DFT results

crystal & case & method & remark & result \\
\hline
amorphous Ta₂O₅ with 4.7 OH/nm², functionalized by O-H* + MoF₆ → O-MoF₅* + HF & reaction MoF5* + H2 → MoHF4* + HF, 1.27 nm² surface unit cell & HSE06-D3(BJ)//r²SCAN+rVV10 & not checked against measurements; a lower path may exist; one patch of a glass that a learned potential made; the precursor's own reaction is doubtful; the slab has a lower form & energy barrier with respect to the adsorbed state 1.46 eV; apparent barrier (transition state vs. separated reactants) 1.36 eV \\
wurtzite GaN with Zn on 25% of the cation sites and Zr on 25% of the cation sites & stress-free, one quasi-random Ga24Zn12Zr12N48 cell, single domain & DFT-PBEsol & not checked against measurements & piezoelectric stress coefficient e33 2.89 C/m²; piezoelectric stress coefficient e31 -0.64 C/m²; piezoelectric stress coefficient e15 -0.27 C/m²; substrate-clamped piezoelectric coefficient (e31,f) -2.44 C/m² \\